[r2SCAN+rVV10] O vacancy with added H and OH near the interface of amorphous SiO2 on monolayer MoS2, 1.8 Å into the amorphous SiO2 from interface 1 (remark: one site in one model; a lower structure may be missing; not checked against measurements): binding energy (positive if bound) relative to a free H atom and a free OH radical (charge 0 before and after) = 8.26 eV, binding energy (positive if bound) relative to a free H atom and a free OH radical (Fermi level at mid-gap of monolayer MoS2) = 8.26 eV, binding energy (positive if bound) relative to a free H atom and a free OH radical (Fermi level at the CBM of monolayer MoS2) = 8.26 eV
[rev-vdW-DF2] reaction Rh(C2H4)2(acac)* → Rh(C2H4)(acac)* + C2H4* on Rh(111) precovered with 23.5 B per nm², 1.57 nm² cell, acac: acetylacetonate (remark: the layer has a lower arrangement that the search missed; the surface itself rearranges; the search may have missed a lower arrangement of the layer): Rh-C distance in the transition state (breaking bond) = 2.40 Å, magnitude of the transition state's imaginary frequency (rigid slab) = 20 cm-1, net Bader charge on the adsorbate in the transition state = -0.01 e, zero-point correction to the forward barrier = -0.03 eV
[r²SCAN] rhodium silicide (space group Pnma), C at a vacancy trap on the Si sublattice, C next to 5 Rh (remark: not checked against measurements): binding energy of interstitial C to the vacancy (positive if they attract, without zero-point energy) = 2.06 eV, binding energy of interstitial C to the vacancy (positive if they attract, with zero-point energy) = 2.11 eV
[LAK on r2SCAN geometries] amorphous oxide of In and Zn in the atomic ratio 1:2, O atom (bonded to 2 In and 1 Zn at 1.95 to 2.13 Å), defect-free, quenched sample 4 (remark: such values missed their lab check; a learned potential made the glass): quadrupole coupling C_Q of ¹⁷O = 2.85 MHz
[transition-state theory on r2SCAN+rVV10] otherwise clean AlN(10-10), reaction B(C2H5)3(g) + NH2* → NH(B(C2H5)2)* + C2H6(g) (exchange with a surface group; the two bonds swap partners) at a surface Al atom, a neighbouring N bears H, 1.23 nm² cell (remark: not checked against measurements): log10 of the rate constant of crossing the barrier in s⁻¹ (from the adsorbed state, 1100 °C) = 7.2, log10 of the rate constant of crossing the barrier in s⁻¹ (from the adsorbed state, 1350 °C) = 8.3, log10 of the rate constant of crossing the barrier in s⁻¹ (from the adsorbed state, 1600 °C) = 9.0
[RPBE on r2SCAN geometries] interstitially incorporated Sb in amorphous W4N, relaxed from the largest voids, mean over sites (remark: the same calculation in r2SCAN missed its lab check; a learned potential made the glass; single hops understate the barrier to diffusion): barrier of the easiest single hop = 1.83 eV, solution energy at the easiest hop's saddle (against bulk Sb) = 3.68 eV
[r2SCAN+rVV10 on rescaled rev-vdW-DF2 geometries] atomic P on the Cu(100) surface, 1.7 P atoms/nm², most stable site (remark: the same calculation in rev-vdW-DF2 missed its lab check on pure metals): adsorption energy (P taken from gaseous PH3 minus 3/2 H2, negative if exothermic) = -1.26 eV
[r²SCAN] amorphous In-Ga-Zn-O (In:Ga:Zn = 10:1:1), Zn atom (bonded to 4 O; 2.15 Å from the defect) at an O vacancy holding two H (charge 0; as two H on metals; the missing O was bonded to 2 Ga and 1 Zn; nearest metals Ga at 1.6 Å, Ga at 2.1 Å, Zn at 2.1 Å, Ga at 3.2 Å and In at 3.5 Å) (remark: such values missed their lab check; a learned potential made the glass; includes a lasting rearrangement of the glass): quadrupole coupling C_Q of ⁶⁷Zn = 23.2 MHz, field-gradient asymmetry η = 0.66
[ωB97M-V/C-PCM//B3LYP-D4] Si-H scission by HF (aq., SiH(SiH3)(OH)-H cluster for Si), 3 further explicit waters, etchant at 1 mol/L, associative path (remark: this method missed its lab check; in ωB97M-V/SMD it lies below a neighboring minimum, so is no barrier from that side): Gibbs energy of the first transition state relative to the separated reactants (Si-F forms and 2 H transfers, 25 °C) = 63.5 kJ/mol
[LC-ωPBE-D3(BJ)/SMD//B3LYP-D4] the aqueous oxidation of the Ge-Si bond of Ge(SiH3)(OH)F-SiH3 (a cluster model of SiGe) by HO2⁻, 3 further explicit waters, etchant at 1 mol/L, an alternative to the lowest path found, multistep oxidation (remark: this method missed its lab check; rough, as a constrained structure stands in for a saddle; ωB97M-V's barriers for Ge and SiGe are far above those from measured etch rates): Gibbs energy barrier at 25 °C (largest rise from the reactants or any minimum reached first) = 59.5 kJ/mol
[rev-vdW-DF2 on r2SCAN+rVV10 geometries] amorphous Si46N32C26H28 (SiCN:H, [H] = 21 at.%), reaction Si-H + HCl → Si-Cl + H2 of one molecule with one Si-H bond, at one 1.5 Å bond picked as typical, with the attacked Si bonded to H at 1.50, C at 1.78, C at 1.82 and C at 1.97 Å, and the leaving H to 1 Si (remark: not checked against measurements; the glass is a bond-switching model; this glass's gap and easiest reactions may be those of defects): energy of the molecule beside the bond before it reacts (relative to the free gas and the empty glass) = -0.54 eV
[r2SCAN-D4/SMD//B3LYP-D4] the aqueous cleavage of the Si-Ge bond of SiH2(GeH3)-GeH3 (a cluster model of SiGe) by F⁻, 1 further explicit water, etchant at 1 mol/L, associative path (remark: this method missed its lab check; with so few waters the barrier may be far off; ωB97M-V's barriers for Ge and SiGe are far above those from measured etch rates): Gibbs energy barrier at 25 °C (largest rise from the reactants or any minimum reached first) = 34.8 kJ/mol, log10 of the Eyring rate per bond in s⁻¹ (25 °C, 1 mol/L of etchant) = 6.7